DFT results

When h-BN in P63/mmc is calculated with LDA (remark: doubtful: it includes the strain energy of another functional's geometry), the formation energy is -1.54 eV per atom. When BN (P63/mmc) is measured, the formation enthalpy is -254 kJ/mol (hexagonal (graphite-like)).
We ran PBE on Mo1 N2 Nb1 in P-3m1, #164 (remark: doubtful: it includes the strain energy of another functional's geometry) and found that its formation energy is -0.71 eV per atom.
We ran r2SCAN on Bi1 K1 O2 in R-3m, #166 and found that its formation energy is -1.37 eV per atom.
We ran RPBE on Al1 Ga5 N1 Sb5 in Cm, #8 and found that its formation energy is -0.03 eV per atom.
We ran PBE on Li1 Nb1 O3 in P4/mbm, #127 and found that its formation energy is -2.51 eV per atom. When Li1 Nb1 O3 (hexagonal, R3c) is measured, the formation enthalpy is -1365.2 kJ/mol (298 K).
We ran PBEsol on CsLaSn2O6 in I-42m and found that its formation energy is -2.07 eV per atom.
We ran MACE-MPA-0 (machine-learned potential) on LiCuH2 in R-3m (started as C2/m) and found that its formation energy is -0.16 eV per atom.
When ordered In0.875Al0.125As in Pmm2, #25 is calculated with r2SCAN, the formation energy is -0.41 eV per atom.
We ran PBE on Hf1 Mg1 Si1 in P63/mmc, #194 (remark: doubtful: it includes the strain energy of another functional's geometry) and found that its formation energy is -0.16 eV per atom.
We ran MACE-MPA-0 (machine-learned potential) on Co1 Fe2 Ni1 in I4/mmm, #139 and found that its formation energy is 0.01 eV per atom.
We ran revPBE on Ba1 Ca2 O9 Ti3 in Cmmm, #65 and found that its formation energy is -3.06 eV per atom.
When Co1 Fe4 in Fmmm, #69 is calculated with PBEsol, the formation energy is 0.01 eV per atom.
We ran PBE on Cr2 Mo1 N3 in P-3m1, #164 (remark: doubtful: it includes the strain energy of another functional's geometry) and found that its formation energy is -0.49 eV per atom.
When CaF2 in Pnma is calculated with PBEsol, the formation energy is -3.91 eV per atom. Measurements on CaF2 (fluorite, Fm-3m) find a formation enthalpy of -1219.6 kJ/mol (298.15 K).
We ran PBEsol on Au4PF in P-43m and found that its formation energy is 0.05 eV per atom.
When Co1 F7 Na2 V1 in C2/m, #12 is calculated with PBE+U, the formation energy is -2.94 eV per atom.